DFT results

- Mo3Se6TaTe2 (No. 1), neutral native Mo interstitial, 24-site supercell, all Δμ = 0 relative to the elemental phases: rVV10 (remark: doubtful: the cells may differ in a second way, such as a distortion that only some of them made, so their differences needn't come from the stated change) formation energy 1.8 eV
- CoFe7 (No. 69): EAM (force field) (remark: without LO-TO splitting) highest zone-center phonon frequency 279 cm⁻¹